Calculated properties

K2S (Fm-3m); derived from HSE06, and from the study of self-trapping (r2SCAN, with the carrier's self-interaction removed); calculated band gap minus the self-trapped hole level depth 2.39 eV